orthorhombic lithium selenogallate, substitutional iodine on the selenium site (ISe) (site 1 of 2), sublattice concentration 1/16 / DFT (LDA) (remark: doubtful: it includes the strain energy of another functional's geometry) / substitution energy: 1.23 eV
Al2PAs (R3m), Ge substituting for As, 1 in 7 / DFT-PBEsol (remark: doubtful: it includes the strain energy of another functional's geometry) / substitution energy: 1.96 eV
orthorhombic TiSi3O8 (Immm, #71), substitutional fluorine on the oxygen site (FO) (site 2 of 3), sublattice concentration 1/24 / SevenNet-0 (machine-learned potential) / substitution energy: 0.01 eV
ZrTi3O8 (C222), N substituting for O (site 2 of 3), 1 in 24 / SevenNet-0 (machine-learned potential) / substitution energy: 4.40 eV
monoclinic ordered Sc0.5Al0.5N (C2/m, #12), substitutional carbon on the nitrogen site (CN) (next to 3 Al and 3 Sc), sublattice concentration 1/24 / DFT-PBE (remark: doubtful: it includes the strain energy of another functional's geometry) / substitution energy: 4.06 eV
cubic ThSc3As4 (Pm-3m, #221), substitutional lanthanum on the thorium site (LaTh), sublattice concentration 1/4 / DFT-PBEsol (remark: doubtful) / substitution energy: -0.05 eV
ThPd (Pnma), Pt substituting for Pd, 1 in 16 / DFT-PBEsol / substitution energy: -0.86 eV
Ga4TeSe2S (P3m1), Br substituting for S, 1 in 4 / PBE+D3(BJ) / substitution energy: 0.84 eV
tetragonal Ti4NbRu5 (P4/m, #83), substitutional tantalum on the titanium site (TaTi), sublattice concentration 1/12 / DFT-PBE (remark: doubtful: it includes the strain energy of another functional's geometry) / substitution energy: 0.83 eV
beta-gallium monoselenide (P63/mmc, #194), substitutional germanium on the gallium site (GeGa), sublattice concentration 1/16 / DFT (LDA) (remark: doubtful: it includes the strain energy of another functional's geometry) / substitution energy: 1.56 eV
monoclinic PdSeS (P21/c, #14), substitutional antimony on the sulfur site (SbS), sublattice concentration 1/8 / SevenNet-l3i5 (machine-learned potential) (remark: doubtful: it includes the strain energy of another functional's geometry) / substitution energy: 0.11 eV
tetragonal Cu2TlTe2 (I4/mmm, #139), substitutional manganese on the copper site (MnCu), sublattice concentration 1/10 / DFT-PBEsol / substitution energy: 0.04 eV